Computed values

compound; system; method; remark; result
single gas-phase pair of neutral O and Cd atoms; zero of energy at infinitely separated atoms, lowest electronic state obtained; scalar-relativistic r2SCAN; not checked against measurements; "interatomic potential at 0.2 Å 7259.6 eV; interatomic potential at 0.25 Å 4495.0 eV; interatomic potential at 0.3 Å 2934.4 eV; interatomic potential at 0.35 Å 2016.6 eV; interatomic potential at 0.4 Å 1445.8 eV; interatomic potential at 0.45 Å 1059.7 eV"
single gas-phase pair of neutral Ir and Hg atoms; zero of energy at infinitely separated atoms, lowest electronic state obtained; scalar-relativistic ωB97M-V; "not checked against measurements; lacks spin-orbit coupling, which matters here"; "interatomic potential at 1.2 Å 143.5 eV; interatomic potential at 1.3 Å 93.71 eV; interatomic potential at 1.4 Å 61.39 eV; interatomic potential at 1.5 Å 40.30 eV; interatomic potential at 1.6 Å 26.27 eV; interatomic potential at 1.8 Å 10.83 eV"